| compound | space group | method | offset of the lowest direct bandgap above the fundamental bandgap in one-shot GW before excitonic corrections [eV] |
|---|---|---|---|
| Rb₂SiH₆ | Fm3̄m, #225 | G₀W₀@r²SCAN | 0.42 |
| WLi₂O₄ | Fd3̄m, #227 | G₀W₀@r²SCAN | 0.00 |
| Hf₄Lu₂O₁₁ | Cm, #8 | G₀W₀@r²SCAN | 0.22 |
| Cs3Ca3H2Cl7 | P4/mmm | G₀W₀@r²SCAN | 0.00 |
| Cs2NaVTe4 | C2 | G₀W₀@r²SCAN | 0.06 |
| SnCaCs₂Cl₆ | Fm3̄m, #225 | G₀W₀@r²SCAN | 0.00 |
| SrTi(PO4)2 | C2/m | G₀W₀@r²SCAN | 0.02 |
| Ca₂Rb₃Br₇ | I4/mmm, #139 | G₀W₀@r²SCAN | 0.25 |
| AlAcF₆ | R3̄, #148 | G₀W₀@r²SCAN | 0.00 |
| TaLi₃Se₄ | P4̄3m, #215 | G₀W₀@r²SCAN | 0.32 |
| VK₃O₄ | P2₁/m, #11 | G₀W₀@r²SCAN | 0.05 |
| ScYCl₆ | R3, #146 | G₀W₀@r²SCAN | 0.22 |
| AlNaTe₂ | I4/mcm, #140 | G₀W₀@r²SCAN | 0.03 |
| Th₂YSiN₅ | P4/ncc, #130 | G₀W₀@r²SCAN | 0.02 |
| VRhO₄ | I4₁md, #109 | G₀W₀@r²SCAN | 0.02 |
| NaAlSeCl2 | Ima2 | G₀W₀@r²SCAN | 0.02 |